First-principles data

* tetragonal CuNi3O4 (space group I4/mcm): r²SCANh largest atomic magnetic moment 1.66 Bohr magnetons, μ0M 0.00 T, min(E_non-FM) − EFM -91 meV per magnetic atom
* Y3CN (space group C2/m): DFT-r2SCAN (remark: the magnetic order is undecided) largest atomic magnetic moment 0.02 Bohr magnetons, μ0M 0.02 T, magnitude of the spin polarisation P at the Fermi energy 48 %
* orthorhombic lanthanum titanium trioxide (space group Pnma): DFT-r2SCAN largest atomic magnetic moment 0.55 Bohr magnetons, magnitude of the spin polarisation P at the Fermi energy 0.00 % [experiment: ordered moment = 0.45 μB (for Ti, 10 K, G-type antiferromagnet, powder neutron diffraction)]
* trigonal CoF12O6Sc2Ta3 (space group P-3): r²SCAN+rVV10 (remark: the magnetic order is undecided) largest atomic magnetic moment 3.15 Bohr magnetons, μ0M 0.14 T
* tetragonal Cs8Po (space group I4/m): DFT-r2SCAN largest atomic magnetic moment 0.03 Bohr magnetons, μ0M 0.01 T
* Mg7NiO8 (space group R-3m): r²SCAN+U (remark: the magnetic order is undecided) largest atomic magnetic moment 1.69 Bohr magnetons, μ0M 0.16 T, min(E_non-FM) − EFM 0.0 meV per magnetic atom
* tetragonal IrO6V2 (space group P4_2/mnm): DFT-r2SCAN largest atomic magnetic moment 0.61 Bohr magnetons, μ0M 0.13 T, magnitude of the spin polarisation P at the Fermi energy 100 %, min(E_non-FM) − EFM 9 meV per magnetic atom
* γ-LiO5V2: r²SCAN+U largest atomic magnetic moment 0.63 Bohr magnetons, μ0M 0.00 T, min(E_non-FM) − EFM -5 meV per magnetic atom
* orthorhombic Fe3Pt (space group Immm): DFT-r2SCAN largest atomic magnetic moment 3.01 Bohr magnetons, μ0M 2.08 T, magnitude of the spin polarisation P at the Fermi energy 63 %, min(E_non-FM) − EFM 166 meV per magnetic atom [experiment: Fe3Pt (Cu3Au (L1_2) type, ordered, Pm-3m): saturation moment per atom = 2.2 μB (extrapolated to 0 K, magnetization); Fe3Pt (Cu3Au type, Pm-3m): ordered moment = 2.7 μB (for Fe, 4.2 K, atomically ordered)]
* monoclinic O3PbV (space group P2_1/m): r²SCAN+U (remark: the magnetic order is undecided) largest atomic magnetic moment 0.73 Bohr magnetons, μ0M 0.16 T, min(E_non-FM) − EFM 0.0 meV per magnetic atom
* hexagonal FePPd (space group P-62m): DFT-r2SCAN largest atomic magnetic moment 2.17 Bohr magnetons, μ0M 0.00 T, magnitude of the spin polarisation P at the Fermi energy 0.00 %, min(E_non-FM) − EFM -82 meV per magnetic atom
* tetragonal Ga4Ru4Sc (space group I4/mmm): DFT-r2SCAN (remark: the magnetic order is undecided) largest atomic magnetic moment 0.50 Bohr magnetons, μ0M 0.17 T, magnitude of the spin polarisation P at the Fermi energy 44 %, min(E_non-FM) − EFM 1 meV per magnetic atom